Relaxed structures from a DFT study of vanadium (V, which isn't a vacancy) on Ge's site in GeO2 (P42/mnm)

They can include metastable forms and reference structures, such as a clean host or a free molecule. Learned potentials proposed many of the starting structures, and made any amorphous part.

A periodic cell (Ge47O96V, charge -1, net moment 2 μB), relaxed in HSE06:
144
Lattice="0 8.8233 8.6103 8.8233 0 -8.6103 0 8.8233 -8.6103" pbc="T T T"
O 7.474 7.469 -14.352
O 7.969 5.267 -12.912
Ge 6.617 6.622 -12.917
O 5.29 7.985 -12.932
O 7.97 9.677 -12.918
Ge 6.617 11.029 -12.912
Ge 8.821 4.409 -11.479
O 7.474 7.473 -11.479
Ge 4.394 8.805 -11.493
O 5.762 10.174 -11.48
O 7.473 11.885 -11.48
O 7.969 5.267 -10.045
Ge 6.61 6.623 -10.045
O 5.262 7.967 -10.045
O 3.555 9.673 -10.045
O 7.97 9.676 -10.045
Ge 6.617 11.029 -10.045
O 5.264 12.382 -10.045
O 7.973 14.091 -10.045
O 7.474 3.062 -8.606
Ge 8.821 4.409 -8.612
O 5.771 5.765 -8.607
O 7.474 7.473 -8.612
Ge 4.394 8.805 -8.598
O 5.762 10.174 -8.611
O 7.473 11.885 -8.611
Ge 4.412 13.234 -8.61
O 3.087 7.499 -8.523
O 7.965 0.858 -7.177
Ge 6.617 2.206 -7.175
O 5.27 3.554 -7.177
O 3.568 5.256 -7.17
O 7.969 5.267 -7.179
Ge 2.206 6.618 -7.175
Ge 6.617 6.622 -7.174
O 0.844 7.979 -7.17
O 5.29 7.985 -7.159
O 3.574 9.702 -7.159
O 7.97 9.677 -7.173
Ge 2.211 11.029 -7.174
Ge 6.617 11.029 -7.178
O 5.265 12.382 -7.173
O 7.945 14.073 -7.159
Ge 6.618 15.436 -7.174
O 5.766 1.354 -5.743
O 3.057 3.063 -5.742
O 7.469 3.058 -5.743
Ge 4.411 4.412 -5.744
O 1.352 5.764 -5.724
O 5.76 5.766 -5.742
O 3.06 7.472 -5.724
O 7.475 7.469 -5.739
Ge 0 8.823 -5.744
Ge 4.411 8.823 -5.736
O 1.355 10.172 -5.742
O 5.766 10.177 -5.737
O 3.057 11.886 -5.739
O 7.469 11.881 -5.737
Ge 4.411 13.235 -5.737
O 5.76 14.59 -5.739
O 3.574 0.879 -4.321
Ge 2.211 2.205 -4.306
O 0.855 3.557 -4.302
O 5.265 3.558 -4.307
O 7.944 5.25 -4.321
O 3.559 5.264 -4.302
Ge 2.206 6.618 -4.303
Ge 6.618 6.613 -4.306
O 0.852 7.971 -4.302
O 5.266 7.968 -4.302
O 3.557 9.678 -4.302
O 7.965 9.681 -4.303
Ge 2.201 11.029 -4.307
Ge 6.617 11.029 -4.306
O 0.838 12.356 -4.321
O 5.27 12.377 -4.303
O 3.568 14.079 -4.311
O 1.324 14.559 -2.957
O 3.087 16.322 -2.957
O 3.062 3.062 -2.869
Ge 4.412 4.411 -2.871
O 1.352 5.764 -2.867
O 5.761 5.762 -2.869
O 3.06 7.471 -2.867
O 7.464 7.47 -2.873
Ge -0.001 8.824 -2.871
Ge 4.414 8.826 -2.869
Ge 8.818 8.828 -2.866
O 1.35 10.173 -2.869
O 5.761 10.173 -2.875
O 3.059 11.875 -2.873
O 7.474 11.885 -2.875
Ge 4.417 13.23 -2.866
Ge 0.018 13.253 -2.882
O 5.771 14.588 -2.873
Ge 2.212 2.198 -1.435
O 0.855 3.558 -1.435
O 3.557 5.266 -1.435
Ge 2.206 6.618 -1.435
Ge 6.625 6.612 -1.435
O 0.854 7.969 -1.435
O 5.266 7.968 -1.435
O 3.556 9.677 -1.435
O 7.948 9.699 -1.435
Ge 2.2 11.037 -1.435
Ge 6.618 11.029 -1.435
O 0.856 12.385 -1.435
O 5.287 12.359 -1.435
O 3.597 14.05 -1.435
V 2.206 15.441 -1.435
O 0.815 16.832 -1.435
O 1.353 1.36 0.003
O 3.062 3.062 -0.001
O 1.352 5.764 -0.003
O 5.761 5.762 -0.001
O 3.06 7.471 -0.003
O 7.464 7.47 0.003
Ge -0.001 8.824 0.001
Ge 4.414 8.826 -0.001
Ge 8.818 8.828 -0.005
O 1.35 10.173 -0.001
O 5.761 10.173 0.004
O 3.059 11.875 0.003
Ge 4.417 13.23 -0.004
Ge 0.018 13.253 0.012
O 1.324 14.559 0.087
O 0.855 3.557 1.432
O 3.559 5.264 1.432
Ge 2.206 6.618 1.433
O 0.852 7.971 1.432
O 5.266 7.968 1.432
O 3.557 9.678 1.432
Ge 2.201 11.029 1.436
O 0.838 12.356 1.451
Ge 0 4.412 2.866
O 1.352 5.764 2.854
O 3.06 7.471 2.854
Ge 0 8.823 2.874
Ge 4.411 8.823 2.866
O 1.355 10.172 2.872
Ge 0 13.235 2.874
Ge 2.206 6.617 4.305
O 0.844 7.979 4.3
O 1.353 10.183 5.737

A periodic cell (Ge47O96V, net moment 1 μB), relaxed in HSE06:
144
Lattice="0 8.8233 8.6103 8.8233 0 -8.6103 0 8.8233 -8.6103" pbc="T T T"
O 7.473 7.47 -14.351
O 7.967 5.265 -12.913
Ge 6.617 6.619 -12.916
O 5.271 7.973 -12.921
O 7.969 9.677 -12.915
Ge 8.822 4.411 -11.479
O 7.469 7.471 -11.48
Ge 4.41 8.822 -11.485
O 5.764 10.175 -11.48
O 7.471 11.883 -11.48
O 7.967 5.265 -10.045
Ge 6.615 6.619 -10.045
O 5.261 7.967 -10.045
O 3.555 9.672 -10.045
O 7.969 9.677 -10.045
Ge 6.618 11.029 -10.045
O 5.266 12.381 -10.045
O 7.974 14.091 -10.045
Ge 8.817 0.006 -8.606
O 7.471 3.059 -8.61
Ge 4.418 4.405 -8.606
Ge 8.822 4.411 -8.612
O 5.76 5.765 -8.611
O 3.065 7.477 -8.579
O 7.469 7.471 -8.611
Ge 4.41 8.822 -8.606
O 1.353 10.171 -8.611
O 5.764 10.175 -8.611
O 7.471 11.883 -8.611
O 7.476 16.293 -8.611
O 7.968 0.855 -7.173
Ge 6.618 2.206 -7.175
O 5.267 3.556 -7.173
O 3.56 5.263 -7.174
O 7.967 5.265 -7.178
Ge 2.206 6.617 -7.161
Ge 6.617 6.619 -7.175
O 0.852 7.972 -7.174
O 5.271 7.973 -7.17
O 3.561 9.683 -7.17
O 7.969 9.677 -7.176
Ge 2.207 11.028 -7.175
Ge 6.618 11.029 -7.176
O 5.266 12.381 -7.176
O 7.964 14.085 -7.17
Ge 6.618 15.44 -7.175
O 5.764 1.353 -5.741
O 3.059 3.061 -5.74
O 7.471 3.059 -5.741
Ge 4.411 4.412 -5.738
O 1.352 5.763 -5.729
O 5.762 5.765 -5.74
O 3.06 7.472 -5.729
O 7.473 7.47 -5.74
Ge 0.001 8.823 -5.738
Ge 4.413 8.824 -5.737
O 1.353 10.174 -5.74
O 5.764 10.176 -5.74
O 3.059 11.884 -5.74
O 7.471 11.882 -5.74
Ge 4.411 13.235 -5.742
O 5.762 14.588 -5.74
O 3.561 0.86 -4.31
Ge 2.207 2.205 -4.306
Ge 6.618 2.206 -4.305
O 0.853 3.556 -4.303
O 5.266 3.558 -4.305
O 3.559 5.265 -4.302
O 7.964 5.262 -4.31
Ge 2.206 6.617 -4.299
Ge 6.618 6.616 -4.306
O 0.853 7.97 -4.302
O 5.268 7.97 -4.303
O 3.559 9.679 -4.303
O 7.968 9.679 -4.307
Ge 2.205 11.03 -4.306
Ge 6.618 11.029 -4.306
O 0.85 12.375 -4.31
O 5.267 12.379 -4.307
O 3.56 14.086 -4.307
O 3.059 3.058 -2.87
Ge 4.412 4.411 -2.87
O 1.352 5.763 -2.867
O 5.766 5.764 -2.87
O 3.06 7.472 -2.867
O 7.476 7.47 -2.869
Ge 0 8.824 -2.87
Ge 4.413 8.824 -2.869
Ge 8.817 8.83 -2.874
O 1.353 10.177 -2.87
O 5.764 10.176 -2.871
O 3.059 11.887 -2.869
O 7.471 11.883 -2.871
Ge 0.001 13.236 -2.875
Ge 4.418 13.229 -2.875
O 1.347 14.581 -2.901
O 5.76 14.588 -2.869
O 3.065 16.3 -2.901
Ge 2.208 2.204 -1.435
O 0.853 3.555 -1.435
O 3.559 5.265 -1.435
Ge 2.206 6.617 -1.435
Ge 6.62 6.616 -1.435
O 0.853 7.97 -1.435
O 5.268 7.97 -1.435
O 3.559 9.679 -1.435
O 7.967 9.68 -1.435
Ge 2.204 11.031 -1.435
Ge 6.618 11.029 -1.435
O 0.856 12.386 -1.435
O 5.269 12.378 -1.435
O 3.56 14.087 -1.435
V 2.206 15.441 -1.435
O 0.852 16.795 -1.435
O 3.059 3.058 -0.001
Ge 4.412 4.411 -0.001
O 1.352 5.763 -0.003
O 5.766 5.764 -0.001
O 3.06 7.472 -0.003
Ge 0 8.824 -0.001
Ge 4.413 8.824 -0.001
O 1.353 10.177 -0.001
O 5.764 10.176 0.001
O 3.059 11.887 -0.001
Ge 0.001 13.236 0.005
O 1.346 14.581 0.031
O 0.853 3.556 1.433
O 3.559 5.265 1.432
Ge 2.206 6.617 1.429
O 0.853 7.97 1.432
O 5.268 7.97 1.433
O 3.559 9.679 1.433
Ge 2.205 11.03 1.436
O 0.85 12.375 1.44
Ge -0.001 4.411 2.867
O 1.352 5.763 2.859
O 3.06 7.472 2.859
Ge 0.001 8.823 2.868
Ge 4.413 8.824 2.867
O 1.353 10.174 2.87
Ge -0.001 13.234 2.873
Ge 2.206 6.618 4.291
O 0.852 7.972 4.303
O 1.353 10.171 5.741

A periodic cell (Ge47O96V, charge +1), relaxed in HSE06:
144
Lattice="0 8.8233 8.6103 8.8233 0 -8.6103 0 8.8233 -8.6103" pbc="T T T"
O 7.473 7.472 -14.333
O 7.972 9.68 -12.915
O 7.472 7.473 -11.498
Ge 4.406 8.836 -11.475
O 5.765 10.169 -11.482
O 7.469 11.881 -11.478
Ge 8.821 13.232 -11.481
O 7.96 5.279 -10.056
O 5.279 7.96 -10.056
Ge 6.658 6.658 -10.015
O 3.564 9.674 -10.041
O 7.967 9.674 -10.041
Ge 6.618 11.03 -10.043
O 5.268 12.384 -10.041
O 7.97 14.09 -10.047
O 7.467 3.066 -8.616
Ge 4.419 4.419 -8.613
Ge 8.821 4.415 -8.605
O 5.774 5.774 -8.618
O 3.066 7.467 -8.616
O 7.484 7.484 -8.59
Ge 4.415 8.821 -8.605
O 5.763 10.177 -8.607
O 3.062 11.885 -8.607
O 7.467 11.889 -8.605
Ge 4.419 13.242 -8.608
Ge 8.821 13.238 -8.615
O 5.774 14.597 -8.602
O 7.967 0.85 -7.179
Ge 6.618 2.207 -7.178
O 5.268 3.561 -7.18
O 3.561 5.268 -7.18
O 7.97 5.267 -7.174
Ge 2.207 6.618 -7.178
Ge 6.617 6.617 -7.164
O 0.85 7.967 -7.179
O 5.267 7.97 -7.174
O 3.554 9.675 -7.175
O 7.975 9.684 -7.17
Ge 2.195 11.018 -7.187
Ge 6.622 11.027 -7.172
O 5.267 12.392 -7.159
O 7.96 14.103 -7.165
Ge 6.658 15.481 -7.206
O 5.765 1.345 -5.739
O 3.062 3.062 -5.741
O 7.469 3.058 -5.742
Ge 4.414 4.414 -5.74
Ge 8.821 4.408 -5.739
O 1.345 5.765 -5.739
O 5.765 5.765 -5.737
O 3.058 7.469 -5.742
O 7.474 7.474 -5.737
Ge 0.001 8.824 -5.74
Ge 4.408 8.821 -5.739
O 1.343 10.166 -5.749
O 5.762 10.18 -5.739
O 3.035 11.858 -5.738
O 7.467 11.896 -5.734
Ge 4.343 13.166 -5.739
O 5.781 14.605 -5.698
O 3.563 0.853 -4.305
Ge 2.208 2.208 -4.305
Ge 6.619 2.207 -4.305
O 0.853 3.563 -4.305
O 5.265 3.557 -4.305
O 3.557 5.265 -4.305
O 7.973 5.264 -4.305
Ge 2.207 6.619 -4.305
Ge 6.621 6.621 -4.305
O 0.857 7.972 -4.305
O 5.264 7.973 -4.305
O 3.549 9.675 -4.305
O 7.975 9.682 -4.305
Ge 2.173 10.996 -4.305
Ge 6.624 11.021 -4.305
O 0.852 12.372 -4.305
O 5.251 12.377 -4.305
O 3.554 14.074 -4.305
O 7.956 14.094 -4.305
V 6.546 15.37 -4.305
O 5.271 16.779 -4.305
O 3.062 3.062 -2.869
Ge 0.013 4.406 -2.864
Ge 4.414 4.414 -2.87
O 1.345 5.765 -2.871
O 5.765 5.765 -2.873
O 3.058 7.469 -2.868
O 7.474 7.474 -2.873
Ge 0.001 8.824 -2.871
Ge 4.408 8.821 -2.871
O 1.343 10.166 -2.861
O 5.762 10.18 -2.871
O 3.035 11.858 -2.872
O 7.467 11.896 -2.876
Ge 4.343 13.166 -2.872
O 1.356 14.586 -2.871
O 5.781 14.605 -2.912
O 3.073 16.291 -2.876
O 5.268 12.392 -1.451
O 3.569 14.091 -1.451
Ge 2.213 2.213 -1.438
O 0.85 3.564 -1.431
O 3.561 5.268 -1.431
Ge 2.207 6.618 -1.432
Ge 6.617 6.617 -1.447
O 0.85 7.967 -1.431
O 5.267 7.97 -1.436
O 3.554 9.675 -1.435
O 7.975 9.684 -1.44
Ge 2.195 11.018 -1.423
Ge 6.622 11.027 -1.439
O 0.852 12.378 -1.435
Ge 2.204 15.446 -1.439
O 0.861 16.798 -1.44
Ge 0.009 0.009 -0.005
O 1.354 1.354 -0.009
O 1.353 5.763 0.004
O 3.066 7.467 0.006
O 7.484 7.484 -0.021
Ge 0.009 8.833 0.005
Ge 4.415 8.821 -0.005
O 1.354 10.177 0.009
O 5.763 10.177 -0.004
O 3.062 11.885 -0.004
O 1.353 14.586 -0.003
O 0.852 3.554 1.435
Ge 2.204 6.622 1.439
O 0.861 7.975 1.44
O 5.279 7.96 1.445
O 3.564 9.674 1.431
Ge 2.213 11.036 1.438
O 0.85 12.387 1.431
O 3.569 5.268 1.451
O 1.356 5.762 2.871
O 3.073 7.467 2.876
Ge 0.003 8.827 2.871
Ge 4.406 8.836 2.865
O 1.357 10.181 2.87
Ge 0.013 13.23 2.864
Ge 2.197 6.624 4.305
O 0.858 7.975 4.305
Ge 0.003 8.827 5.74
O 1.357 10.181 5.741

A periodic cell (Ge47O96V, charge +1), relaxed in HSE06:
144
Lattice="0 8.8233 8.6103 8.8233 0 -8.6103 0 8.8233 -8.6103" pbc="T T T"
O 7.47 7.472 -14.348
Ge 6.619 6.613 -12.913
O 5.254 7.967 -12.9
O 7.971 9.681 -12.917
Ge 8.82 4.408 -11.481
O 7.467 7.473 -11.48
Ge 4.48 8.892 -11.48
O 5.788 10.2 -11.479
O 7.48 11.892 -11.49
Ge 8.822 13.234 -11.481
O 7.965 5.26 -10.046
Ge 6.626 6.611 -10.046
O 5.269 7.984 -10.046
O 3.572 9.681 -10.046
O 7.971 9.686 -10.046
Ge 6.65 11.062 -10.046
O 5.274 12.383 -10.046
O 7.966 14.086 -10.046
O 3.041 7.454 -8.654
O 7.466 3.054 -8.611
Ge 8.82 4.408 -8.612
O 5.75 5.768 -8.617
O 7.467 7.473 -8.613
Ge 4.48 8.892 -8.613
O 1.356 10.162 -8.617
O 5.788 10.2 -8.614
O 3.061 11.879 -8.613
O 7.48 11.892 -8.603
Ge 8.822 13.234 -8.612
O 7.478 16.293 -8.613
O 7.973 0.848 -7.172
Ge 6.61 2.199 -7.179
O 5.259 3.561 -7.172
O 3.544 5.275 -7.187
O 7.962 5.26 -7.181
Ge 6.619 6.613 -7.18
O 0.863 7.956 -7.187
O 5.254 7.967 -7.193
O 3.556 9.666 -7.193
O 7.971 9.681 -7.176
Ge 2.201 11.031 -7.18
Ge 6.628 11.04 -7.164
O 5.269 12.383 -7.176
O 7.973 14.092 -7.172
Ge 6.616 15.441 -7.174
Ge 2.165 6.577 -7.146
O 5.761 1.35 -5.738
O 3.06 3.058 -5.738
O 7.469 3.058 -5.75
Ge 4.408 4.414 -5.736
Ge 8.814 4.402 -5.747
O 1.339 5.751 -5.72
O 5.757 5.768 -5.747
O 3.049 7.461 -5.749
O 7.47 7.472 -5.745
Ge 0.002 8.82 -5.736
Ge 4.404 8.816 -5.743
O 1.356 10.169 -5.747
O 5.761 10.173 -5.745
O 3.06 11.882 -5.745
O 7.469 11.881 -5.733
Ge 4.408 13.237 -5.746
Ge 8.814 13.226 -5.736
O 5.757 14.591 -5.736
O 3.556 0.843 -4.29
Ge 2.201 2.208 -4.303
Ge 6.628 2.217 -4.318
O 5.269 3.56 -4.306
O 3.556 5.265 -4.305
O 7.973 5.268 -4.31
Ge 2.206 6.618 -4.295
Ge 6.616 6.617 -4.309
O 0.853 7.968 -4.305
O 5.262 7.967 -4.311
O 3.555 9.674 -4.311
O 7.973 9.671 -4.31
Ge 2.205 11.028 -4.309
Ge 6.61 11.022 -4.304
O 0.856 12.384 -4.31
O 5.259 12.385 -4.31
O 3.544 14.098 -4.296
O 7.962 14.083 -4.301
O 3.061 3.055 -2.87
Ge 4.415 4.414 -2.87
O 1.349 5.761 -2.868
O 5.765 5.766 -2.873
O 3.058 7.47 -2.868
O 7.478 7.47 -2.87
Ge 0.002 8.827 -2.87
Ge 4.409 8.821 -2.871
Ge 8.81 8.829 -2.877
O 1.354 10.177 -2.873
O 5.761 10.173 -2.872
O 3.058 11.89 -2.87
O 7.466 11.878 -2.872
Ge 4.417 13.222 -2.877
O 1.351 14.586 -2.853
O 5.75 14.591 -2.865
O 3.041 16.277 -2.829
Ge 2.199 2.214 -1.436
O 0.848 3.553 -1.436
O 3.559 5.262 -1.436
Ge 2.202 6.614 -1.436
Ge 6.616 6.616 -1.436
O 0.85 7.971 -1.436
O 5.266 7.97 -1.436
O 3.558 9.678 -1.436
O 7.969 9.672 -1.436
Ge 2.204 11.028 -1.436
Ge 6.615 11.027 -1.436
O 0.851 12.378 -1.436
O 5.26 12.381 -1.436
O 3.552 14.102 -1.436
V 2.277 15.512 -1.436
O 0.867 16.788 -1.436
Ge 4.415 4.414 -0.002
O 1.349 5.761 -0.004
O 5.765 5.766 0.001
O 3.058 7.47 -0.004
Ge 0.002 8.827 -0.002
Ge 4.409 8.821 -0.001
Ge 8.81 8.829 0.005
O 1.354 10.177 0.001
O 5.761 10.173 0
O 3.058 11.89 -0.002
Ge 4.417 13.222 0.005
O 1.35 14.586 -0.019
O 0.848 3.551 1.429
O 3.556 5.265 1.433
Ge 2.206 6.618 1.422
O 0.853 7.968 1.433
O 5.262 7.967 1.438
O 3.555 9.674 1.438
Ge 2.205 11.028 1.437
O 0.856 12.385 1.438
O 1.339 5.751 2.848
O 3.049 7.461 2.877
Ge 0.002 8.82 2.864
Ge 4.404 8.816 2.871
O 1.356 10.169 2.875
Ge 2.165 6.577 4.273
O 0.863 7.956 4.314
O 0.848 12.374 4.309
O 1.356 10.163 5.745

A periodic cell (Ge47O96V, net moment 1 μB), relaxed in HSE06:
144
Lattice="0 8.8233 8.6103 8.8233 0 -8.6103 0 8.8233 -8.6103" pbc="T T T"
O 7.472 7.47 -14.352
O 7.967 5.265 -12.914
Ge 6.616 6.619 -12.917
O 5.271 7.973 -12.922
O 7.969 9.677 -12.916
Ge 8.822 4.411 -11.48
O 7.469 7.471 -11.481
Ge 4.41 8.822 -11.486
O 5.763 10.175 -11.481
O 7.471 11.883 -11.481
O 7.967 5.265 -10.046
Ge 6.615 6.619 -10.046
O 5.261 7.967 -10.046
O 3.555 9.673 -10.046
O 7.969 9.677 -10.046
Ge 6.617 11.029 -10.046
O 5.265 12.381 -10.046
O 7.974 14.091 -10.046
Ge 8.817 0.006 -8.607
O 7.471 3.059 -8.611
Ge 4.418 4.405 -8.607
Ge 8.822 4.411 -8.613
O 5.759 5.765 -8.612
O 3.065 7.477 -8.58
O 7.469 7.471 -8.612
Ge 4.41 8.822 -8.607
O 1.353 10.171 -8.612
O 5.763 10.175 -8.612
O 7.471 11.883 -8.612
O 7.475 16.294 -8.612
O 7.968 0.856 -7.174
Ge 6.617 2.206 -7.176
O 5.267 3.556 -7.174
O 3.56 5.263 -7.175
O 7.967 5.265 -7.179
Ge 2.206 6.618 -7.162
Ge 6.616 6.619 -7.176
O 0.851 7.972 -7.175
O 5.271 7.973 -7.171
O 3.561 9.683 -7.171
O 7.969 9.677 -7.177
Ge 2.207 11.028 -7.176
Ge 6.617 11.029 -7.177
O 5.265 12.381 -7.177
O 7.963 14.085 -7.171
Ge 6.618 15.44 -7.176
O 5.764 1.353 -5.742
O 3.058 3.061 -5.741
O 7.47 3.059 -5.742
Ge 4.411 4.412 -5.739
Ge 8.822 4.411 -5.744
O 1.351 5.763 -5.73
O 5.762 5.765 -5.741
O 3.06 7.472 -5.73
O 7.472 7.47 -5.741
Ge 0 8.823 -5.739
Ge 4.412 8.824 -5.738
O 1.353 10.174 -5.741
O 5.764 10.176 -5.741
O 3.058 11.884 -5.741
O 7.47 11.882 -5.741
Ge 4.411 13.236 -5.743
Ge 8.822 13.234 -5.738
O 5.762 14.588 -5.741
O 3.561 0.86 -4.311
Ge 2.207 2.205 -4.307
Ge 6.617 2.206 -4.306
O 0.853 3.556 -4.304
O 5.265 3.558 -4.306
O 3.558 5.265 -4.303
O 7.963 5.262 -4.311
Ge 2.206 6.618 -4.3
Ge 6.618 6.616 -4.307
O 0.853 7.97 -4.303
O 5.267 7.97 -4.304
O 3.558 9.679 -4.304
O 7.968 9.679 -4.308
Ge 2.204 11.03 -4.307
Ge 6.617 11.029 -4.307
O 0.85 12.375 -4.311
O 5.267 12.38 -4.308
O 3.56 14.087 -4.308
O 3.059 3.058 -2.871
Ge 4.412 4.411 -2.871
O 1.351 5.763 -2.868
O 5.765 5.764 -2.871
O 3.06 7.472 -2.868
O 7.475 7.47 -2.87
Ge -0.001 8.824 -2.871
Ge 4.413 8.824 -2.87
Ge 8.817 8.83 -2.876
O 1.352 10.177 -2.871
O 5.764 10.176 -2.872
O 3.058 11.887 -2.87
O 7.471 11.883 -2.872
Ge 0.001 13.236 -2.876
Ge 4.418 13.229 -2.876
O 1.346 14.581 -2.902
O 5.759 14.588 -2.87
O 3.065 16.3 -2.902
Ge 2.207 2.204 -1.436
O 0.853 3.556 -1.436
O 3.558 5.265 -1.436
Ge 2.206 6.618 -1.436
Ge 6.619 6.616 -1.436
O 0.853 7.97 -1.436
O 5.268 7.97 -1.436
O 3.558 9.68 -1.436
O 7.966 9.68 -1.436
Ge 2.204 11.031 -1.436
Ge 6.617 11.029 -1.436
O 0.856 12.386 -1.436
O 5.268 12.378 -1.436
O 3.56 14.087 -1.436
V 2.206 15.441 -1.436
O 0.852 16.795 -1.436
O 3.059 3.058 -0.002
Ge 4.412 4.411 -0.002
O 1.351 5.763 -0.004
O 5.765 5.764 -0.002
O 3.06 7.472 -0.004
Ge -0.001 8.824 -0.002
Ge 4.413 8.825 -0.002
O 1.352 10.177 -0.002
O 5.764 10.176 0
O 3.058 11.887 -0.002
Ge 0.001 13.236 0.004
O 1.346 14.581 0.03
O 0.853 3.556 1.432
O 3.558 5.265 1.431
Ge 2.206 6.618 1.428
O 0.853 7.97 1.431
O 5.267 7.97 1.432
O 3.558 9.679 1.432
Ge 2.204 11.03 1.435
O 0.85 12.375 1.439
O 1.351 5.763 2.858
O 3.06 7.472 2.858
Ge 0 8.823 2.867
Ge 4.412 8.824 2.866
O 1.353 10.174 2.869
Ge 2.206 6.618 4.29
O 0.851 7.972 4.302
O 1.353 10.171 5.74
